Li2TiN2 (space group #164) was studied in r²SCAN+SOC, where its volume equals 9 A^3/atom.

Within mBJ, Mg2Cd3S3Se2 (space group #44) is found to have a theoretical minimum direct band gap of 2.664 eV.

S (space group #2) (at 1 GPa) was studied in r²SCAN+D3(BJ), where its distance from S to its farthest first-shell neighbor equals 2.051 Å and its relative change in volume ΔV/V0 equals -6.948 %.

Within PBEsol, Mg2PtO4 (space group #65) is found to have a lowest optical-branch frequency at the BZ center (negative for an imaginary mode) of 153.5 1/cm, a mean high-frequency relative permittivity of 4.338 and an isotropically averaged refractive index n(λ → ∞) of 2.083.

Within r2SCAN, Cs3AgGe4 (space group #59) is found to have an average electron effective mass of 0.63 mₑ.

Within mBJ, CH4 (space group #217) is found to have a median optical transition energy of 16.07 eV.

Ga7P3AsSb3 (space group #44) was studied in PBEsol, where its density equals 6.164 g/cm3, its mean nearest-neighbour (NN) spacing equals 2.568 Å, its a equals 3.719 Å, its unit-cell parameter b equals 5.295 Å, its c-axis lattice parameter equals 27.94 Å and its average of the 6 shortest interatomic distances from the Ga site equals 2.728 Å.

Within PBEsol, NaPuCO5 (space group #194) (+1.2% biaxial strain in the (11-20) plane) is found to have a maximum local spin moment of 2.362 μB, an E_strained − E_unstrained of 0.928 meV per atom and a mean biaxial stress (tension positive) of 0.970 GPa.